DFT results

Formula & Space group & lab value & Theory & Remark & Result \\
\hline
La2MgPtO6 & P21/c & - & r2SCAN shifted to the HSE06 gap & - & long-wavelength refractive index 2.17; high-frequency dielectric constant ε$_∞$ 4.72; index of refraction at 589 nm 2.23; birefringence Δn at long wavelengths 0.023; birefringence at 589 nm 0.025; Abbe no. 30 \\
Ca2PtTe4O10Cl2 & P-1 & - & DFT-r2SCAN & - & distance between the nearest tellurium and oxygen atoms 1.84 angstrom; distance between the nearest platinum and oxygen atoms 2.02 angstrom; distance between the nearest calcium and oxygen atoms 2.27 angstrom; distance between the nearest tellurium and chlorine atoms 2.84 angstrom \\
RbNiRhF6 & P312 & - & DFT-HSE06 & - & max. abs. magnetic moment per Ni atom (within atomic spheres) 1.76 μB \\
HfZr$_2$C$_2$ & C2/c & - & DFT-r2SCAN & metallic, and in good metals electrons carry most of the heat & bulk modulus divided by modulus of rigidity 1.46; speed of longitudinal sound waves 6.28 km s⁻¹; transverse sound velocity 3.75 km s⁻¹; mean sound velocity v$_m$ 4.15 km s⁻¹; T$_D$ 496 K; minimum lattice thermal conductivity κ$_{min}$ 1.2 W/(m·K) \\
CrSbTe$_3$ & Pnma & - & r2SCAN+rVV10 & - & E above hull 2 meV/atom; E$_{coh}$ 3.10 eV atom⁻¹; ρ 6.32 g/cm^3; ΔE$_f$ with SOC -0.281 eV atom⁻¹ \\
SrLaMg$_{10}$ & Pmmm & - & DFT-r2SCAN & - & V/N 27.1 Å³ per atom \\
InF & P4/nmm & - & r2SCAN+rVV10 & - & Drude plasma frequency 2.31 eV; square root of the mean-square Fermi velocity 7.07 ×10⁵ m/s; λ × ρ$_0$ 67.3 ×10⁻¹⁶ Ω m²; ω$_p$,min 1.91 eV; max. plasma freq. 2.48 eV; resistivity–mean free path product along the best axis 61.7 ×10⁻¹⁶ Ω m² \\
YNi$_2$Ga$_2$B & P4/mmm & - & DFT-r2SCAN & - & bulk elastic modulus 138 GPa \\
Rb$_4$TlNi$_3$F$_{12}$ & Im-3m & - & r2SCAN+U & - & electric field gradient V$_{zz}$ at Rb 3.21 ×10²¹ V/m²; asymmetry parameter of the electric field gradient at Rb 0.00; size of the Rb NMR quadrupolar coupling C$_Q$ 10.4 MHz; max. NQR freq. (Rb) 5.18 MHz; electric field gradient V$_{zz}$ at Tl 0.00 ×10²¹ V/m²; electric field gradient V$_{zz}$ at Ni -6.16 ×10²¹ V/m² \\
ZnMnCr$_4$S$_8$ & F-43m & - & DFT-r2SCAN & - & band-gap shift per unit pressure -47.9 meV/GPa; theoretical derivative of the band gap with respect to ln V 4.35 eV; theoretical volume deformation potential of the minimum direct band gap 4.35 eV; slope of ln(magnetic moment) vs. ln(volume) 0.43; bulk modulus B 90.7 GPa \\
Cu$_3$TaTeS$_3$ & R3m & - & DFT-r2SCAN & - & energy separation between the two highest valence bands 0.00 eV \\
TbBi$_2$O$_4$Cl & P4/mmm & - & DFT-r2SCAN & - & Tb 5d electron count per atom (filled states) 1.1; normalized first moment of the occupied Tb 5d projected density of states about the VBM -2.87 eV; Bi 6s electron count per atom (filled states) 1.7; normalized first moment of the occupied Bi 6s projected density of states about the VBM -8.14 eV; Bi 6p electron count per atom (filled states) 1.4; normalized first moment of the occupied Bi 6p projected density of states about the VBM -3.34 eV \\
CaPdPtGa$_2$ & P4/nmm & - & DFT-r2SCAN & - & C$_{11}$ 109 GPa; C$_{12}$ 86.7 GPa; C$_{13}$ 108 GPa; C$_{33}$ 139 GPa; C$_{44}$ 34.1 GPa; C$_{66}$ 18.3 GPa \\
C17H20N2 & P21 & - & r2SCAN+rVV10 & - & energy separation between the two highest valence bands 0.00 eV \\
Rb$_5$Pu$_2$F$_{12}$ & C2/m & - & r2SCAN+U & - & average net Bader charge per Rb atom 0.91 e; average net Bader charge per Pu atom 2.58 e; average net Bader charge per F atom -0.81 e \\
NbRhS$_4$ & Pmn2$_1$ & - & r2SCAN+rVV10 & - & average net Bader charge per Rh atom 0.49 e; average net Bader charge per Nb atom 1.96 e; average net Bader charge per S atom -0.61 e \\
CdCo(AsO$_4$)(OH) & Pnma & - & r2SCAN+U & - & formation energy from the elements -1.44 eV atom⁻¹ \\
LaCoGe & P4/nmm & - & DFT-r2SCAN & - & electric field gradient V$_{zz}$ at La 4.17 ×10²¹ V/m²; asymmetry parameter of the electric field gradient at La 0.12; size of the La NMR quadrupolar coupling C$_Q$ 20.8 MHz; max. NQR freq. (La) 4.44 MHz; electric field gradient V$_{zz}$ at Co -2.46 ×10²¹ V/m²; asymmetry parameter of the electric field gradient at Co 0.56 \\
Sc$_2$AgAl$_3$ & P-6m2 & - & DFT-r2SCAN & - & average atomic basin volume of scandium from Bader analysis 12.1 Å³; average atomic basin volume of silver from Bader analysis 27.6 Å³; average atomic basin volume of aluminum from Bader analysis 19.6 Å³ \\
BaGa$_2$As$_2$ & P2/m & BaGa2As2 (phase not stated): density = 5.53 g/cm³ (200 K, calculated from X-ray cell) & r2SCAN+rVV10 & - & E above hull 24 meV/atom; E$_{coh}$ 3.67 eV atom⁻¹; ρ 5.53 g/cm^3 \\
Sr$_3$Cr$_2$O$_8$ & P-1 & - & r2SCAN+U & - & average atomic basin volume of strontium from Bader analysis 16.3 Å³; average atomic basin volume of chromium from Bader analysis 7.4 Å³; average atomic basin volume of oxygen from Bader analysis 14.6 Å³ \\
Ca$_4$ZnCoSi$_4$O$_{14}$ & P-4 & - & r2SCAN+U & - & opposite-spin valence band edge below the VBM 0.82 eV; spin splitting between the conduction band edges 0.05 eV \\
Rb$_2$KTlF$_6$ & C2/m & - & DFT-r2SCAN & - & energy separation between the two highest valence bands 0.00 eV \\
Y$_6$Cu$_2$N & P2$_1$/c & - & DFT-r2SCAN & - & size of the N NMR quadrupolar coupling C$_Q$ 0.183 MHz; max. NQR freq. (N) 0.161 MHz \\